Simulation summary

At the r²SCAN level, AuSn3 (No. 139) shows a field gradient Vzz (Au) of -25.0 ×10²¹ V/m², a field gradient's asymmetry (Au) of 0.00, a quadrupole coupling size (Au) of 331 MHz and a highest NQR line (Au) of 165 MHz.

According to r²SCAN+rVV10, Ca6Au2NS (P21/c) has a field gradient Vzz (Au) of 12.3 ×10²¹ V/m², a field gradient's asymmetry (Au) of 0.93, a quadrupole coupling size (Au) of 163 MHz and a highest NQR line (Au) of 92.3 MHz.

At the r²SCAN level, Sc2HfIr3Ge3 (Amm2) shows a field gradient Vzz (Hf) of -5.04 ×10²¹ V/m² and a field gradient's asymmetry (Hf) of 0.06.

According to r²SCAN, Pd3PtZn4 (No. 47) has a field gradient Vzz (Pt) of -9.35 ×10²¹ V/m² and a field gradient's asymmetry (Pt) of 0.26.

According to r²SCAN, Sc3MgPt2 (No. 123) has a field gradient Vzz (Pt) of -9.51 ×10²¹ V/m² and a field gradient's asymmetry (Pt) of 0.00.

According to r²SCAN+U, Ba2YWO6 (P42/m) has a field gradient Vzz (W) of 13.8 ×10²¹ V/m² and a field gradient's asymmetry (W) of 0.17.

At the r²SCAN level, Mn6AlGe (No. 123) shows a field gradient Vzz (Al) of -0.86 ×10²¹ V/m², a field gradient's asymmetry (Al) of 0.00, a quadrupole coupling size (Al) of 3.05 MHz, a highest NQR line (Al) of 0.915 MHz, a field gradient Vzz (Ge) of -1.97 ×10²¹ V/m² and a field gradient's asymmetry (Ge) of 0.00.

At the r²SCAN level, Ir2In9 (No. 14) shows a field gradient Vzz (Ir) of 4.52 ×10²¹ V/m², a field gradient's asymmetry (Ir) of 0.56, a quadrupole coupling size (Ir) of 89.1 MHz and a highest NQR line (Ir) of 46.8 MHz.